Within vdW-DF3-opt2, Ge incorporated on the Si sublattice (Ge_Si) (7-fold site) in Pd2AuSi4 (palladium gold silicide) in R-3m, No. 166 (1 out of 28) is found to have a mean density of states in a window of roughly ±0.4 eV centred on E_F of 0.315 states/eV per atom.
Within N12-SX, the (100) surface of BeAg2SnSe4 in I-4 (14.7 Å film) (remark: doubtful: it includes the strain energy of another functional's geometry) is found to have a surface formation energy of 0.72 J m-2.